Q: What does r2SCAN meta-GGA give for MgCuAgBe3 (space group R3m)?
A: The bulk modulus K is 115 GPa.

Q: What does r2SCANh give for Ba3MgTi2O8 (space group P-3m1)?
A: The calculated electronic band gap is 5.98 eV.